## LaSrSi3 in Cmcm, (100) surface plane, film thickness 9.0 Å
r2SCAN+SOC results
work function: 3.51 eV

## Hf4S5SeTe2 in Pm, 2D sheet, 2 monolayers
rev-vdW-DF2 results
remark: doubtful
work function: 5.08 eV

## Sn2VS2Se4 in Cm, 2D sheet, layer count 1
rVV10 results
remark: doubtful
work function: 5.69 eV

## FeVTa2 in P4/mmm, (110) surface plane, film thickness 8.7 Å
MGGAC results
remark: doubtful
work function: 4.75 eV